Simulation summary

A surface Zr atom (bonded to 6 O, and to I of the adsorbate; 1.2 Å below the adsorbate-free surface's top heavy atom; one of 2 alike) beside intact adsorbed SiH2I2 on clean monoclinic ZrO<sub>2</sub>(-111) surface (coverage = 0.75/nm2) was studied in PBEsol ΔSCF on r²SCAN+rVV10 geometries (remark: its lab check passed, but had no case like this; partly dissociated, with a bond stretched by over 18%; its calibration, in a metal, may not carry over; at best metastable, as a reacted form is lower; less sure for a transition metal in a compound), where its core-level Zr 3d5/2 binding energy (from the vacuum level of the adsorbate-free surface, calibrated to one measured line) equals 186.49 eV.
Within PBEsol ΔSCF on r²SCAN+rVV10 geometries, a Zr atom (in C9H17N2Zr; bonded to 2 N and 5 C, and to 2 O of the surface) of the adsorbed product of the step ZrCp(NMe2)3 → Zr(C5H5)(NMe2)2* + NMe2* on bare w-ZnO(10-10) (coverage = 0.75/nm2) (remark: its lab check passed, but had no case like this; its calibration, in a metal, may not carry over; the product may have lower forms; less sure for a transition metal in a compound) is found to have a core-level Zr 3d5/2 binding energy (from the vacuum level of the adsorbate-free surface, calibrated to one measured line) of 186.63 eV.
Within PBEsol ΔSCF on r²SCAN+rVV10 geometries, a Zr atom (bonded to 4 N, and to O of the surface) of intact adsorbed Zr(NEtMe)4 on dried amorphous SiO<sub>2</sub> substrate with exposed, strained silicon sites and 1.4 × 10¹⁴ free OH groups per cm² (coverage = 0.69/nm2) (remark: its lab check passed, but had no case like this; one small patch, and a learned potential made the glass; the surface is metastable, as it has a lower form; its calibration, in a metal, may not carry over; at best metastable, as a reacted form is lower; less sure for a transition metal in a compound) is found to have a core-level Zr 3d5/2 binding energy (from the vacuum level of the adsorbate-free surface, calibrated to one measured line) of 185.84 eV.
A Zr atom (bonded to 4 N, and to Ni and Si of the surface) of intact adsorbed Zr(NEtMe)4 on clean (010) face of orthorhombic NiSi (Pnma, shortest axis b) (coverage = 0.44/nm2) was studied in r²SCAN ΔSCF on r²SCAN+rVV10 geometries (remark: its lab check passed, but had no case like this; the thin slab distorts; the surface is metastable, as it has a lower form; partly dissociated, with a bond stretched by over 18%; its calibration, in a metal, may not carry over; less sure for a transition metal in a compound), where its core-level Zr 3d5/2 binding energy (from the Fermi level, calibrated to one measured line) equals 180.70 eV.
A Zr atom (in C9H17N2Zr; bonded to 2 N and 5 C, and to O of the surface) of the adsorbed product of the step O-H* + ZrCp(NMe2)3 → O-Zr(C5H5)(NMe2)2* + HNMe2 on hydroxylated (111)-oriented slab of bixbyite In<sub>2</sub>O<sub>3</sub> with 3.4 bridged OH groups per nm² (coverage = 0.56/nm2) was studied in HSE06 ΔSCF on r²SCAN+rVV10 geometries (remark: its lab check passed, but had no case like this; its calibration, in a metal, may not carry over; the product may have lower forms; less sure for a transition metal in a compound), where its core-level Zr 3d5/2 binding energy (from the vacuum level of the adsorbate-free surface, calibrated to one measured line) equals 185.39 eV.
A Zr atom (in C9H24N3Zr; bonded to 3 N, and to 3 O of the surface) of the adsorbed product of the step O-H* + Zr(NEtMe)4 → O-Zr(NEtMe)3* + HNEtMe on hydroxylated α-Al<sub>2</sub>O<sub>3</sub>(0001) termination with 15.3 μ-OH/nm² (coverage = 0.73/nm2) was studied in PBEsol ΔSCF on r²SCAN+rVV10 geometries (remark: its lab check passed, but had no case like this; its calibration, in a metal, may not carry over; the product may have lower forms; less sure for a transition metal in a compound), where its core-level Zr 3d5/2 binding energy (from the vacuum level of the adsorbate-free surface, calibrated to one measured line) equals 184.10 eV.
A Zr atom (in a molecule with no bond to the surface; bonded to 4 N) of intact adsorbed Zr(NMe2)4 on β-Si<sub>3</sub>N<sub>4</sub>(0001) termination carrying 6.0 NH<sub>2</sub> + 6.0 NH per nm² (coverage = 0.67/nm2) was studied in r²SCAN ΔSCF on r²SCAN+rVV10 geometries (remark: its lab check passed, but had no case like this; its calibration, in a metal, may not carry over; less sure for a transition metal in a compound), where its core-level Zr 3d5/2 binding energy (from the vacuum level of the adsorbate-free surface, calibrated to one measured line) equals 184.62 eV.